Calculations on ZrI<sub>4</sub> adsorbed on the α-cristobalite SiO<sub>2</sub> (101) surface (4.9 single silanols nm⁻²) (coverage 0.61 per nm², intact) with r2SCAN+rVV10 yield a closest bonding distance of adsorbate Zr to surface O of 2.35 Å, a min. d(H···I), H-bond with surface O-H as the donor of 2.80 Å and a maximum adsorption-induced I–Zr bond length change of 0.090 Å.

With rev-vdW-DF2, we obtain for TiN(111) with 1 ML O on the next N sites, H on 1/3 of the O, and adsorbed ZrCl<sub>4</sub> (coverage 1.08 per nm², intact) (remark: an idealized termination) a closest bonding distance of adsorbate Zr to surface O of 2.05 Å.